When V_O defect in amorphous In-Ga-Zn oxide, In/Ga/Zn = 1/3/2 (independent structural model 8 with 168 atoms) is calculated with HSE06 + transition-state theory with r2SCAN prefactors (remark: a learned potential made the glass; not checked against measurements), the log10 of the defect diffusion coefficient in cm²/s for charge state +2 at 100 °C is -22.3, the log10 of the defect diffusion coefficient in cm²/s for charge state +2 at 200 °C is -17.8, the log10 of the defect diffusion coefficient in cm²/s for charge state +2 at 300 °C is -14.9 and the log10 of the defect diffusion coefficient in cm²/s for charge state +2 at 400 °C is -12.9.